* ZrTa5Mo6 (Immm), (001) surface, 13.6 Å film: HSE06 (remark: doubtful: it includes the strain energy of another functional's geometry) surface energy 2.95 J/m²